Q: What does r2SCAN+U shifted to the HSE06 gap give for Sc2AlVO6 (space group R3)?
A: The n_⊥c (λ = 589 nm) is 2.06 and the real part of the refractive index for E ∥ c at 589 nm is 2.00.

Q: What does r²SCAN give for monoclinic Y3Pd3Ga8 (space group #12)?
A: The imaginary part of the interband dielectric function at 3 eV is 15 and the imaginary part of the interband dielectric function at 5 eV is 8.2.

Task: estimate the r²SCAN result for orthorhombic Ti2Pd5Pt (space group #55).
Answer: N(E_F) including spin-orbit coupling 0.29 per eV per atom

Q: What does r²SCAN give for hexagonal ScPd2Al3 (space group #191)?
A: The colour parameter L* is 69, the CIE a* is 7, the b* coordinate in CIELAB colour space is -2 and the C*_ab is 7.

Q: What does r²SCAN give for tetragonal Ta3In (space group #123)?
A: The plasma energy is 3.85 eV, the v_F,rms is 4.69 ×10⁵ m/s, the resistivity–mean free path product (ρλ) is 16.8 ×10⁻¹⁶ Ω m², the ħω_p,min is 3.05 eV, the max. plasma freq. is 4.19 eV and the resistivity scaling figure of merit ρλ for the best axis is 14.3 ×10⁻¹⁶ Ω m².

Task: estimate the r²SCAN result for tetragonal La2MgPd3Sb4 (space group #115).
Answer: average La Bader charge 1.60 e, average Mg Bader charge 1.58 e, average Pd Bader charge -0.78 e and average Sb Bader charge -0.61 e

Task: estimate the r²SCAN result for ZrNb2Ru5B2 (space group Cmmm).
Answer: plasma energy 2.55 eV, v_F,rms 3.75 ×10⁵ m/s, resistivity–mean free path product (ρλ) 30.5 ×10⁻¹⁶ Ω m², ħω_p,min 1.76 eV, max. plasma freq. 3.42 eV and resistivity scaling figure of merit ρλ for the best axis 18.4 ×10⁻¹⁶ Ω m²

Q: What does r2SCAN+U give for monoclinic ZnCrSnF6 (space group #9)?
A: The hydrostatic pressure coefficient of the energy gap is -47.0 meV/GPa, the calculated hydrostatic deformation potential of the gap (dE_g/dlnV) is 1.15 eV, the calculated a_V (lowest direct gap) is 1.15 eV, the volume dependence of the magnetic moment, ∂ln m/∂ln V is 0.01 and the B is 24.5 GPa.